Computed values

crystal, space group, method, result
PaZrI4, "Cm, No. 8", r2SCAN+rVV10, effective electron mass in the b direction 3.3 m₀; m_e* along c 22 m₀
CaAg2F8, "P4/mcc, No. 124", r2SCAN meta-GGA, electron mass m* in the basal (ab) plane 4.0 m₀; m_e* along c 1.4 m₀